Computed values

Task: estimate the LAK result for ordered In0.5Al0.5P0.5As0.5 (Pmn2_1).
Answer: theoretical band gap 2.21 eV

Task: estimate the HSE03 result for BiSbSeTe2 (P2/m).
Answer: theoretical band gap 0.35 eV

Task: estimate the HSEsol result for the (11-20) face of SnGe2Se2Te (P3m1) (slab thickness = 8.3 Å).
Answer: theoretical band gap 1.18 eV

Task: estimate the LDA result for the (110) face of B1 AlN (slab thickness = 7.2 Å).
Answer: theoretical band gap 0.82 eV
In the lab, bulk AlN (phase not stated) shows a band gap of 5.9 eV (298 K, listed as indirect).

Q: What does PBEsol give for the (11-20) face of hcp Rh (P6_3/mmc) (slab thickness = 5.5 Å)?
A: The theoretical band gap is 0.00 eV.
As measured, bulk Rh (phase not stated) has a band gap of 0 eV (a metal, no gap).

Task: estimate the PBEsol result for ordered Hf0.25Zr0.75O2 (I-42m).
Answer: theoretical band gap 4.11 eV

Q: What does HSE06@PBE give for the (100) surface of Ga3PSb2 (Imm2) (8.3 Å film)?
A: The theoretical band gap is 1.42 eV.

Q: What does PBEsol give for ordered Sc1.5Al0.5YN3 (C2)?
A: The theoretical band gap is 0.42 eV.

Q: What does vdW-DF-cx give for the (0001) face of C40 TaSi2 (P6_222) (slab thickness = 13.1 Å)?
A: The theoretical band gap is 0.00 eV.
In the lab, bulk TaSi2 (P6222) shows a band gap of 0 eV (a metal, no gap).

Q: What does PBE0@PBE give for the (100) surface of GaAlAs2 (C2) (14.2 Å film)?
A: The theoretical band gap is 2.14 eV.

Q: What does r2SCAN+rVV10 give for a freestanding sheet of CrBr2 (C2/m) (4 ML) (remark: not the ground state)?
A: The theoretical band gap is 0.81 eV.

Task: estimate the RPBE result for the (11-20) face of CoPdNi (P3m1) (slab thickness = 5.2 Å).
Answer: theoretical band gap 0.00 eV